First-principles data

Σ3 (77-5)/(-1 -1 11) [1-10] asymmetric tilt grain boundary in aluminum, fcc phase by r2SCAN meta-GGA -> nearest-neighbor Al-Al distance (shortest) 2.70 Å